First-principles data

tetragonal Y<sub>2</sub>NiIn<sub>8</sub> (P4/mmm) was studied in r2SCAN meta-GGA, where its room-temperature resistivity equals 18.0 μΩ-cm. Within r2SCAN meta-GGA, orthorhombic BaPd<sub>4</sub>B (Pnma) is found to have a room-temperature resistivity of 25.0 μΩ-cm. orthorhombic Ni<sub>3</sub>Ge<sub>2</sub> (Pmma) was studied in r2SCAN meta-GGA, where its room-temperature resistivity equals 25.0 μΩ-cm. hexagonal Ti<sub>2</sub>Ge (P-62m) was studied in r2SCAN meta-GGA, where its room-temperature resistivity equals 36.0 μΩ-cm. Within r2SCAN meta-GGA, tetragonal Sr<sub>5</sub>Zn<sub>3</sub> (P4/mmm) is found to have a room-temperature resistivity of 27.0 μΩ-cm. YZnSn2 (P4/nmm) was studied in PBEsol with spin–orbit coupling, where its room-temperature resistivity equals 32.0 μΩ-cm. Ir2ZnAl (P4/mmm) was studied in r2SCAN meta-GGA, where its room-temperature resistivity equals 2.9 μΩ-cm. Within PBEsol with spin–orbit coupling, tetragonal Pt<sub>2</sub>CuAl (P4/mmm) is found to have a room-temperature resistivity of 13.0 μΩ-cm. Experimentally, TiSi2 (Fddd) has a resistivity of 15 μΩ cm (bulk). C40 titanium disilicide was studied in r2SCAN meta-GGA, where its room-temperature resistivity equals 14.0 μΩ-cm. cubic ordered W<sub>0.75</sub>Mo<sub>0.25</sub> (Fm-3m) was studied in PBEsol with spin–orbit coupling, where its room-temperature resistivity equals 6.6 μΩ-cm. orthorhombic Ti<sub>4</sub>BN<sub>2</sub> (Cmcm) was studied in r2SCAN meta-GGA, where its room-temperature resistivity equals 39.0 μΩ-cm. Within r2SCAN meta-GGA, tetragonal CaNiGe (P4/nmm) is found to have a room-temperature resistivity of 35.0 μΩ-cm. Experiment gives Zr (P63/mmc) a resistivity of 42.9 μΩ cm (298 K). alpha-Zr (P63/mmc) was studied in r2SCAN meta-GGA, where its room-temperature resistivity equals 42.0 μΩ-cm. TiPt8 (I4/mmm) was studied in PBEsol with spin–orbit coupling, where its room-temperature resistivity equals 17.0 μΩ-cm. hexagonal NaPt<sub>3</sub>B (P6/mmm) was studied in PBEsol with spin–orbit coupling, where its room-temperature resistivity equals 9.2 μΩ-cm. rock salt scandium monophosphide was studied in r2SCAN meta-GGA, where its room-temperature resistivity equals 16.0 μΩ-cm. Within PBEsol with spin–orbit coupling, 1T-tantalum carbosulfide is found to have a room-temperature resistivity of 46.0 μΩ-cm. Within r2SCAN meta-GGA, tetragonal KCu<sub>2</sub>Se<sub>2</sub> (I4/mmm) is found to have a room-temperature resistivity of 46.0 μΩ-cm. hexagonal Zr<sub>5</sub>Sn<sub>3</sub>B (P6<sub>3</sub>/mcm) was studied in PBEsol with spin–orbit coupling, where its room-temperature resistivity equals 63.0 μΩ-cm. tetragonal Ta<sub>8</sub>W (I4/mmm) was studied in r2SCAN meta-GGA, where its room-temperature resistivity equals 18.0 μΩ-cm. Within DFT (PBEsol), tetragonal EuPd<sub>2</sub>P<sub>2</sub> (I4/mmm) is found to have a room-temperature resistivity of 21.0 μΩ-cm. Within r2SCAN meta-GGA, HfMo2 (Fd-3m) is found to have a room-temperature resistivity of 12.0 μΩ-cm. La2YO3 (P-3m1) was studied in r2SCAN meta-GGA, where its room-temperature resistivity equals 50.0 μΩ-cm. Within r2SCAN meta-GGA, Hf2TlC (P63/mmc) is found to have a room-temperature resistivity of 12.0 μΩ-cm.